- CaBe3O4 (P-62c), (10-12) surface: r2SCAN (remark: perhaps lowered by a distortion) E_surf 1.0 J m⁻²
- CdI2Cl3 (P-1), (10-1) surface: r2SCAN+rVV10 E_surf 0.2 J m⁻²
- rhombohedral Ta3O(11-20) surface (R-3c): r2SCAN E_surf 2.2 J m⁻²
- AuInSe2 (P42/m), (100) surface: r2SCAN E_surf 0.2 J m⁻²
- Mo2MnIr9 (R-3m), (01-12) surface: r2SCAN+rVV10 E_surf 3.3 J m⁻²
- tetragonal ordered Ba0.25Sr1.75TiTcO6(111) surface (P4/mmm): r2SCAN (remark: may be polar) E_surf 1.6 J m⁻²
- tetragonal ordered Hg0.5Cd0.5Ge0.5Si0.5P2(103) surface (I-4): r2SCAN+rVV10 (remark: may be polar) E_surf 0.9 J m⁻²
- InVO4-V(010) surface: PBEsol E_surf 0.6 J m⁻²
- Bi2UO6 (P21/c), (111) surface: r2SCAN E_surf 0.7 J m⁻²
- monoclinic NaSrNbVO6(021) surface (P21): r2SCAN (remark: may be polar) E_surf 1.2 J m⁻²
- tetragonal Mo7ReSi16(101) surface (P4/mmm): PBEsol E_surf 2.5 J m⁻²
- tetragonal MnPdZn(201) surface (P4/mmm): r2SCAN E_surf 1.5 J m⁻²